gas-phase dissociation CuCl(PMe3) → CuCl + PMe3
functional: CCSD(T)//ωB97X-D3(BJ)
remark: not checked against measurements
bond dissociation energy at 0 K: 2.46 eV

ligand-exchange intermediate for VOCl3(g) + Al(C2H5)3(g) → VO(C2H5)Cl2(g) + Al(C2H5)2Cl(g), on the singlet surface, with no reacting bonds present except the existing V–Cl and the new V–C
functional: ωB97X-D3(BJ)
Al–Cl distance (bond formed in the reaction): 3.51 Å
Al-Cl Mayer bond order (bond formed by the reaction): 0.00

clean Co(0001) surface after uptake of 6.3 Cl atoms/nm², reaction Cl(g) → Cl(surface), surface area of 0.63 nm² per cell
functional: RPBE//r2SCAN+rVV10
remark: r2SCAN+rVV10 missed its lab check
average reaction energy from zero to this coverage: -3.14 eV

a single Sn adatom at a close-packed step of Ta(110)
functional: transition-state theory on RPBE with PBEsol's prefactor
remark: the same calculation in r2SCAN+rVV10 missed its lab check on barriers
ledge-diffusion hop rate per path along the step bottom at 25 °C: 5.6e+06 s⁻¹
ledge-diffusion hop rate per path along the step bottom at 100 °C: 7.4e+07 s⁻¹
ledge-diffusion hop rate per path along the step bottom at 250 °C: 1.4e+09 s⁻¹
ledge-diffusion hop rate per path along the step bottom at 400 °C: 7.1e+09 s⁻¹

Cl on O's site in amorphous In-Ga oxide (In:Ga = 1:5), mean over sites, Fermi level at the conduction band minimum, against ½Cl2 and ½O2
functional: HISS
remark: a learned potential made the glass; not checked against measurements; some of its traps are shallow in r2SCAN, and may ionise in a larger cell
formation energy at charge -1: 3.40 eV

hydroxylated m-HfO2(-111) with 2.3 terminal and 2.3 bridging OH groups per nm², band of the symmetric C-H stretch of CH2 bonded to two C (one mode per cell) at the reacting site after the step O-H* + Ru(EtCp)(dmpd) → O-Ru(EtCp)* + Hdmpd (dmpd = 2,4-dimethylpentadienyl), in-plane cell area of 1.3 nm²
functional: rev-vdW-DF2
remark: the product may have lower forms
average interatomic distance in the bonds that stretch: 1.107 Å

dissociation of adsorbed CH3CH2OH into adsorbed CH3CHOH and H on Mo(110) with 2.3 preadsorbed Cp ligands per nm², in-plane cell area 1.75 nm²
functional: RPBE//rev-vdW-DF2
remark: the clean surface's cell may differ in width
change in transition-state energy from the clean surface, with both energies relative to the gas: 0.70 eV

adsorbate-free GaAs(110), reaction H2O(g) → OH* + H* (dissociative adsorption; OH goes to the Ga atom and H to the As atom) at two top atoms that face each other across a trough (bare Ga and bare As), A = 1.35 nm² per surface cell
functional: r2SCAN+rVV10
TS distance between the O and Ga atoms that become bonded: 1.91 Å
TS distance between the H and As atoms that become bonded: 1.63 Å
d(O–H) at the TS (bond cleaved): 1.58 Å
lower limit of the transition-state imaginary frequency: 507 cm⁻¹

RuAl(110) slab with Al/Ru termination carrying adsorbed Al(CH3CH(CH2)CH3)F2
functional: rev-vdW-DF2
maximum C-C bond length within the adsorbate: 1.54 Å
C–H bond distance in the adsorbate: 1.15 Å
Al–F bond distance in the adsorbate: 1.69 Å

In-Ga-Zn oxide (amorphous, 1:2:1 metal atomic ratio), O atom (bonded to 1 In and 2 Ga; 3.62 Å from the defect) at an O vacancy holding one H (charge +1; as H on metal; the missing O was bonded to 1 In and 2 Ga; nearest metals Ga at 1.8 Å, Ga at 2.2 Å, In at 3.3 Å, In at 3.4 Å and Ga at 3.5 Å)
functional: r2SCAN
remark: not checked against measurements; a learned potential made the glass; without the cell's charged background, about 0.2 eV higher per unit of positive charge; with the core hole its sign may differ
initial-state contribution to the O 1s binding energy shift from the average over O atoms in the defect-free film: -0.40 eV
defect-induced initial-state shift in the O 1s binding energy of the same atom: -0.10 eV

(B + F)-doped rutile TiO2 (16-f.u. cell, 1 Ti replaced with B, 1 O replaced with F), most stable of the configurations tested, unstressed, P1 space group
functional: r2SCAN+rVV10
remark: not checked against measurements; the rutile cell can't hold a distortion that may lower it
effective CN of B atoms: 3
maximum B displacement from the ideal position: 1.13 Å
maximum O displacement from the ideal position: 0.31 Å
maximum F displacement from the ideal position: 0.21 Å

In-Ga-Zn oxide (amorphous, 1:3:2 metal atomic ratio), O atom (bonded to 3 In and 1 Zn; 3.64 Å from the defect) at interstitial H (charge -1; as a hydroxyl; nearest metals Ga at 2.5 Å, Zn at 2.5 Å, Zn at 2.6 Å, Ga at 2.7 Å and In at 2.9 Å)
functional: HSE06 on r2SCAN geometries
remark: such values missed their lab check; a learned potential made the glass; metals trap two of the electrons, and in HSE06 such forms are almost never as stable as charge +1; includes a lasting rearrangement of the glass
¹⁷O quadrupolar coupling constant C_Q: -1.74 MHz

Si(100)(2×1)-H, one H atop each dimer atom, etch step (*Si)SiBr3 + Br(g) → *Si• + SiBr4(g) (Br• breaking the last Si-Si back bond; once the site has reacted with 2 HBr), surface area of 1.18 nm² per cell
functional: r2SCAN+rVV10
remark: without the halogen atom's spin-orbit coupling
zero-point contribution to the energy of the transition state above the separated reactants: -0.01 eV
zero-point energy contribution to the adsorption energy prior to reaction: 0 eV
ZPE(separated products) − ZPE(separated reactants): 0.00 eV

non-crystalline In-Zn oxide of metal composition In:Zn = 5:1, O atom (bonded to 4 In; 1.98 Å from the defect) at an O vacancy holding one H (charge -1; as H on metal; the missing O was bonded to 3 In; nearest metals In at 1.7 Å, In at 2.0 Å, In at 2.3 Å, In at 2.9 Å and Zn at 3.4 Å)
functional: LAK on r2SCAN geometries
remark: such values missed their lab check; a learned potential made the glass; the structure isn't a minimum in HSE06; it may ionize in a larger cell; metals trap two of the electrons, and in HSE06 such forms are almost never as stable as charge +1
¹⁷O quadrupolar coupling constant C_Q: -1.71 MHz

α-GaN, complex formed by a N vacancy and In substituting for Ga, charge +2, spin 1/2, about Cs symmetry, nucleus: Ga with 4 N at 1.94 to 1.95 Å, 3.29 Å from the atom with the most spin, mean of 2 alike
functional: PBEsol on HSE06 geometries
remark: rough, as it's sensitive to the k-mesh; the isotropic part lacks core polarization
A_iso(⁶⁹Ga): 22.4 MHz
Ga-69 dipolar hyperfine constant A_dip (A∥ = A_iso + 2A_dip): 1.87 MHz

zinc-blende InP, complex formed by Sn substituting for In and Mg substituting for In, charge 0, atom: Mg with 4 P at 2.50 to 2.55 Å, part of the defect
functional: PBEsol ΔSCF on r2SCAN geometries
remark: such values missed their lab check, which had only other elements; one k-point can split like atoms by about 0.3 eV; the frozen core may make Mg's shifts 10 to 20% too large
ΔEB(Mg 2p) relative to Mg_In (q = -1): 0.29 eV

the reaction NiCp(NO)* → Ni(Cp)* + NO* on Si-terminated NiSi2(111) precovered with 5.2 CH3 per nm², 1.15 nm² cell
functional: harmonic transition-state theory on r2SCAN+rVV10//rev-vdW-DF2
remark: the same calculation in rev-vdW-DF2 missed its lab check on clean surfaces' barriers; may be too fast, as any rise to the separated fragments isn't counted
200 °C forward rate constant, log10(k/s⁻¹): 6.9
300 °C forward rate constant, log10(k/s⁻¹): 8.1
400 °C forward rate constant, log10(k/s⁻¹): 9.0
log10 of the reactive uptake coefficient at 300 °C, excluding site blocking by the layer: 0.0

clean Ir(111), ordered monolayer of the phosphonic acid C6H7O3P (R-PO(OH)2 → RPO3* + H2, R = phenyl), molecules packed at 5.24 per nm², 2 to a cell
functional: r2SCAN+rVV10 on rev-vdW-DF2 geometries
remark: this kind of calculation missed its lab check; such changes were mostly too negative
overlayer-induced change in work function ΔW: -2.09 eV

amorphous InGaZnO4 bearing 6.9 OH groups per square nanometer, C atom (in C6H16HfN2; bonded to 3 H and C; 2.7 Å above the adsorbate-free surface's top heavy atom) of the adsorbed product of the step O-H* + O-Hf(NEtMe)3* → (O)2Hf(NEtMe)2* + HNEtMe (earlier: Hf(NEtMe)4 binds at O-H and loses NEtMe as HNEtMe), adsorbate coverage of 0.86 per nm²
functional: r2SCAN on r2SCAN+rVV10 geometries
remark: one small patch, and a learned potential made the glass; the surface is metastable, as it has a lower form; the product may have lower forms
Bader charge on C in the ground state: -0.03 e
final-state Bader charge of C, including the core-hole charge: -1.10 e
increase in the adsorbate's Bader electron population with the core hole (an overestimate of the charge transfer): 0.16

reaction Ti(N(CH3)2)2Cl2(g) + 3/2 N2H4(g) → TiN(s) + 2 CH3NCH2(g) + 2 HCl(g) + 2 NH3(g)
functional: r2SCAN+rVV10//rev-vdW-DF2
remark: this method missed its lab check, putting depositions too far uphill
electronic energy of reaction: 0.52 eV
Gibbs reaction energy at 200 °C, all gases at 1 bar each: -2.17 eV
Gibbs reaction energy at 300 °C, all gases at 1 bar each: -2.64 eV
Gibbs reaction energy at 400 °C, all gases at 1 bar each: -3.11 eV

hydroxylated wurtzite ZnO(10-10) slab with surface densities of 3.0 terminal OH, 3.0 bridging OH and 3.0 H2O per nm², surface Zn atom (bonded to 3 O, and to Cl of the adsorbate; 1.6 Å below the adsorbate-free surface's top heavy atom) beside reacted MoO2Cl2 (split into ClHMoO3 (with OH from the slab, with no bond to the surface) and Cl (on Zn)), adsorbate coverage of 0.75 per nm²
functional: PBEsol ΔSCF on r2SCAN+rVV10 geometries
remark: its lab check passed, but had no case like this; other products may be lower
ΔBE(Zn 2p3/2) vs. the substrate peak: 0.56 eV

amorphous In-Ga-Zn oxide (In:Ga:Zn = 1:3:6), Ga atom (neighbours O at 1.80, 1.80 and 1.81 Å; H at 1.67 Å; nearest metal Ga at 3.05 Å; 1.67 Å from the defect) at an O vacancy holding two H (charge 0; as two H on metals; the missing O was bonded to 2 Ga and 1 Zn; nearest metals Ga at 1.8 Å, Ga at 1.9 Å, Zn at 2.5 Å, Ga at 2.6 Å and Zn at 3.2 Å)
functional: LAK ΔSCF on r2SCAN geometries
remark: not checked against measurements; a learned potential made the glass
ΔBE(Ga 2p) relative to the Ga mean in the defect-free film: 0.08 eV

HfO2/Si(001) interface, O atom (bonded to 1 Si at 1.64 Å and 1 Hf at 2.07 Å with an angle of 136°; 4.1 Å from the defect's centre; 0.9 Å into the amorphous HfO2 from the interface) at a Si dangling bond (backed by two Si and one O) with added OH (charge 0; 0.4 Å into the amorphous HfO2 from the interface) in a stack
functional: PBEsol ΔSCF on HSE06 geometries
remark: atoms' shifts narrowly missed their lab check; one small model of the interface
O 1s BE shift vs. the same atom without the defect: -0.36 eV
O 1s initial-state shift referenced to the same atom without the defect: -0.36 eV
final-state contribution to the O 1s core-level shift relative to the same atom without the defect: 0.00 eV

In-Ga-Zn oxide (amorphous, 3:1:1 metal atomic ratio), mean spectrum of 64 random O atoms, no defects present, broadening width 1 eV, energy scale anchored to the peak measured in ZnO
functional: LAK with a full core hole on r2SCAN geometries
remark: such values missed their lab check; a learned potential made the glass
leading-edge position of the O K-edge XAS at σ_abs = 0.25 Mb: 531.70 eV
absorption-weighted mean photon energy ⟨E⟩ at the O K edge from 528 to 548 eV: 538.38 eV
O K-edge XANES peak energy (peak 1 of 2): 533.9 eV
O K-edge XAS peak position (peak 2 of 2): 537.7 eV

4H-SiC, Mo substituting for Si, 4H polytype, charge -1, spin 3/2, on the quasi-cubic site of Si, about Cs symmetry, nucleus: Si with 4 C at 1.85 to 1.91 Å, 3.16 Å from the atom with the most spin, mean of 2 alike
functional: HSE06
atomic spin population (Voronoi partitioning): 0.033 electrons
s contribution to the site's PAW-sphere spin magnetisation: 0.005 electrons
spin-up minus spin-down p occupation in the atom's PAW sphere: 0.009 electrons
integrated d spin density inside the atomic PAW sphere: 0.004 electrons

In-Ga-Zn oxide (amorphous, 1:1:4 metal atomic ratio), Zn atom (bonded to 4 O at 1.89 to 2.07 Å), defect-free, melt-quenched sample 6
functional: LAK on r2SCAN geometries
remark: such values missed their lab check; a learned potential made the glass; the sign means little, as η is near 1
C_Q (e²qQ/h) of ⁶⁷Zn: 22.8 MHz

near-interface O interstitial in SiO2/Si(111), interface 1, 0.7 Å deep in Si, 2 bonded Si neighbours when charged 0, 2 when charged -2
functional: r2SCAN
remark: one site in one model; shallow levels aren't counted
stable charge q for EV ≤ EF ≤ EC of Si: 0.00 e

gas-phase formation of Ta(NH2)4Cl and HCl from Ta(NH2)3Cl2 and NH3 by protonolysis
functional: transition-state theory with Eckart tunneling on PBE0-D3(BJ)//ωB97X-D3(BJ)
remark: the same calculation in ωB97M-V missed its lab check on rates
decadic logarithm of the reaction rate constant in cm³ per molecule per second at 100 °C in the high-pressure limit: -19.5
decadic logarithm of the reaction rate constant in cm³ per molecule per second at 200 °C in the high-pressure limit: -17.7
decadic logarithm of the reaction rate constant in cm³ per molecule per second at 300 °C in the high-pressure limit: -16.8
decadic logarithm of the reaction rate constant in cm³ per molecule per second at 400 °C in the high-pressure limit: -16.3

amorphous Ru60Al15N25, melt-quenched, atoms at rest
functional: PBEsol + Kubo-Greenwood
remark: the same calculation in r2SCAN missed its lab check on glasses; its elements have begun to separate, so it may depend on the cell's size; a learned potential made the glass
ρ0: 163 μΩ·cm

hydroxylated anatase TiO2 (001) facet with 4.7 singly coordinated OH groups per nm², Si atom (bonded to C and 3 Cl, and to O of the surface) of intact adsorbed Si(nPr)Cl3, adsorbate coverage of 0.78 per nm²
functional: PBEsol ΔSCF on r2SCAN+rVV10 geometries
remark: its lab check passed, but had no case like this; the real surface's full reconstruction is left out
Si 2p3/2 BE (vs. E_vac of the adsorbate-free surface, one-point calibration to experiment): 107.64 eV

the reaction HfCp2Cl2(g) + SiH4(g) → HfSi(s) + 2 CpH(g) + 2 HCl(g)
functional: optB88-vdW//rev-vdW-DF2
remark: this method missed its lab check, putting depositions too far uphill
electronic energy of reaction: 3.81 eV
Gibbs reaction energy at 200 °C, all gases at 1 bar each: 2.41 eV
Gibbs reaction energy at 300 °C, all gases at 1 bar each: 2.11 eV
Gibbs reaction energy at 400 °C, all gases at 1 bar each: 1.83 eV

alpha-Al2O3 (R-3c, No. 167), complex formed by F substituting for O and C substituting for O, charge +1, spin 1, about C1 symmetry, nucleus: O with 4 Al at 1.84 to 2.01 Å, 2.73 Å from the atom with the most spin
functional: PBEsol on HSE06 geometries
remark: the ground state is unsure
a_iso(¹⁷O): -11.8 MHz
¹⁷O dipolar hyperfine coupling T (A∥ = a_iso + 2T): -3.94 MHz
¹⁷O NQCC: 2.23 MHz
atomic spin population (Voronoi partitioning): 0.051 electrons